We ran HSE06 on r²SCAN geometries on a Zn atom (bonded to 4 O; 2.38 Å from the defect) at interstitial H (charge -1; as a hydroxyl; nearest metals Zn at 2.4 Å, In at 2.6 Å, In at 2.6 Å, In at 2.9 Å and Zn at 3.2 Å) in reduced-density amorphous InGaZnO4 (ρ = 4.75 g cm⁻³) (remark: such values missed their lab check; a learned potential made the glass; it may ionize in a larger cell; metals trap two of the electrons, and in HSE06 such forms are almost never as stable as charge +1) and found that its ⁶⁷Zn C_Q is 19.0 MHz.
We ran r2SCAN meta-GGA on a Zn atom (bonded to 4 O; 3.85 Å from the defect) at interstitial H (charge -1; as H on metal; nearest metals Zn at 1.6 Å, Zn at 1.7 Å, Ga at 2.3 Å, Zn at 2.9 Å and Zn at 3.0 Å) in a-In–Ga–Zn–O with cation ratio In:Ga:Zn = 1:3:6 (remark: such values missed their lab check; a learned potential made the glass; usually not the lowest form at this charge) and found that its ⁶⁷Zn C_Q is 31.6 MHz and its ηQ is 0.79.
When a Zn atom (bonded to 4 O; 2.93 Å from the defect) at interstitial H (charge +1; as a hydroxyl; nearest metals Ga at 2.5 Å, Zn at 2.5 Å, Zn at 2.5 Å, Zn at 2.6 Å and Zn at 2.9 Å) in a-In–Ga–Zn–O with cation ratio In:Ga:Zn = 1:1:4 is calculated with HSE06 on r²SCAN geometries (remark: such values missed their lab check; a learned potential made the glass), the ⁶⁷Zn C_Q is -17.5 MHz.
We ran r2SCAN meta-GGA on a Zn atom (bonded to 5 O at 1.94 to 2.43 Å) in a-In–Ga–Zn–O with cation ratio In:Ga:Zn = 1:1:2 (defect-free, quenched sample 3) (remark: such values missed their lab check; a learned potential made the glass) and found that its ⁶⁷Zn C_Q is -26.0 MHz and its ηQ is 0.73.
We ran LAK on r²SCAN geometries on a Zn atom (bonded to 4 O; 3.24 Å from the defect) at interstitial H (charge -1; as H on metal; nearest metals Zn at 1.7 Å, Zn at 1.7 Å, Zn at 2.5 Å, Zn at 2.7 Å and Zn at 2.8 Å) in amorphous oxide of In and Zn in the atomic ratio 1:3 (remark: such values missed their lab check; a learned potential made the glass; usually not the lowest form at this charge) and found that its ⁶⁷Zn C_Q is 25.6 MHz.
We ran r2SCAN meta-GGA on a Zn atom (bonded to 4 O at 1.91 to 2.13 Å) in a-In–Ga–Zn–O with cation ratio In:Ga:Zn = 4:2:3 (defect-free, quenched sample 2) (remark: such values missed their lab check; a learned potential made the glass) and found that its ⁶⁷Zn C_Q is 32.1 MHz and its ηQ is 0.22.